monoclinic Mn2Al3Si2 (space group Cm); DFT (PBEsol) (remark: without LO-TO splitting); top optical phonon 487 cm⁻¹
hexagonal Ca3Ag3AsSb2 (space group P-62m); DFT (PBEsol) (remark: without LO-TO splitting); top optical phonon 225 cm⁻¹
orthorhombic Pd2PtGe2 (space group Cmc2_1); DFT (PBEsol) (remark: without LO-TO splitting); top optical phonon 229 cm⁻¹
ZrPbO4 (space group I41/a); MACE-MPA-0 (machine-learned potential) (remark: without LO-TO splitting); top optical phonon 569 cm⁻¹
monoclinic HfNb2MoC4 (space group C2/m); DFT (PBEsol) (remark: without LO-TO splitting); top optical phonon 685 cm⁻¹
tetragonal HfMo2Ga2 (space group P4/mbm); PET-MAD-S 1.6 (machine-learned potential) (remark: without LO-TO splitting); top optical phonon 302 cm⁻¹
tetragonal Ir5Rh4Co (space group P4/mmm); r2SCAN meta-GGA (remark: doubtful; without LO-TO splitting); top optical phonon 250 cm⁻¹
Cu2TeSe3 (space group Cc); PET-OMat-S (machine-learned potential) (remark: without LO-TO splitting); top optical phonon 200 cm⁻¹
TiMoSe4 (space group Cm); rVV10 (remark: without LO-TO splitting); top optical phonon 297 cm⁻¹
CaFeNiSi2 (space group I-4m2); PET-OMat-S (machine-learned potential) (remark: without LO-TO splitting); top optical phonon 382 cm⁻¹
rhombohedral Zr2TiVC4 (space group R3m); PET-MAD-S 1.6 (machine-learned potential) (remark: without LO-TO splitting); top optical phonon 720 cm⁻¹
tetragonal BaZnTiSe4 (space group P4/nbm); PET-OMat-S (machine-learned potential) (remark: without LO-TO splitting); top optical phonon 338 cm⁻¹
monoclinic BaTiV2O8 (space group C2/m); DFT (PBEsol) (remark: without LO-TO splitting); top optical phonon 952 cm⁻¹
rhombohedral Co3Cu5 (space group R-3m); MEAM (force field) (remark: without LO-TO splitting); top optical phonon 232 cm⁻¹
tetragonal Zr4AuAg (space group P4/mmm); PET-OMAD-S (machine-learned potential) (remark: without LO-TO splitting); top optical phonon 203 cm⁻¹
hexagonal Ta3Te4 (space group P6_3/m); DFT (PBEsol) (remark: without LO-TO splitting); top optical phonon 207 cm⁻¹